DFT results

one-shot HSE06 on r2SCAN+rVV10 orbitals and geometries predicts that a free-standing (100) film of 5 cation layers cut from cubic (Fm-3m) ZrO2 (bare, held to its symmetry) (remark: this method missed its lab check; keeps its phase only while its symmetry is held; the k-mesh can miss a band edge) has an ionisation energy (from the bulk band edge, mean of both faces) of 8.61 eV.